Crystal, Space group, System, Functional, DOS near E_F (about ±0.2 eV) [states/eV per atom], Energy difference ΔE with respect to the unstrained lattice [meV per atom], Uniaxial normal stress (compression negative) [GPa]
HfZrW2Cr2, No. 44, +1.6% uniaxial strain along [010], DFT-PBEsol, 0.537, 3.169, 3.919